Compound, System, Theory, Remark, ΔE_diss(0 K) [eV]
gas-phase dissociation W(iPr)F5 → W(iPr)F4 + F, -, ωB97M-V//ωB97X-D3(BJ), not checked against measurements, 4.21
gas-phase dissociation GaMe(OMe)2 → GaMe(OMe) + OCH3, -, ωB97M-V//ωB97X-D3(BJ), not checked against measurements, 3.80
gas-phase dissociation SiH3(nBu) → SiH3 + nBu, -, CCSD(T)//ωB97X-D3(BJ), not checked against measurements, 3.61
the gas-phase dissociation MoBr2(CO)3 → MoBr2(CO)2 + CO, -, PBE0-D3(BJ)//ωB97X-D3(BJ), not checked against measurements; a ground state's spin is unsure, 1.11
gas-phase dissociation Cu(OH)(dmap) → Cu(OH) + dmap, dmap: 1-dimethylamino-2-propoxo, B2GP-PLYP-D3(BJ)//ωB97X-D3(BJ), not checked against measurements, 2.89
the gas-phase dissociation BEt2Cl → BEtCl + C2H5, -, ωB97M-V//ωB97X-D3(BJ), not checked against measurements, 4.40
gas-phase dissociation CuH(acac) → Cu(acac) + H, acac: acetylacetonato, PBE0-D3(BJ)//ωB97X-D3(BJ), not checked against measurements; the double hybrid and the other functionals disagree, 1.94
the gas-phase dissociation GaEtCl2 → GaCl2 + C2H5, -, ωB97M-V//ωB97X-D3(BJ), not checked against measurements, 3.02
gas-phase dissociation ZnMe(NHMe) → ZnMe + NHMe, -, r2SCAN-D4//ωB97X-D3(BJ), not checked against measurements, 3.03
the gas-phase dissociation CHFCl → CHF + Cl, -, PBE0-D3(BJ)//ωB97X-D3(BJ), not checked against measurements, 3.80
the gas-phase dissociation BaO → Ba + O, -, r2SCAN-D4//ωB97X-D3(BJ), not checked against measurements, 6.21
gas-phase dissociation 4-FC6H4NH2 → C6H5FN (SMILES [NH]c1ccc(F)cc1) + H, parent molecule: 4-fluoroaniline, r2SCAN-D4//ωB97X-D3(BJ), not checked against measurements, 3.64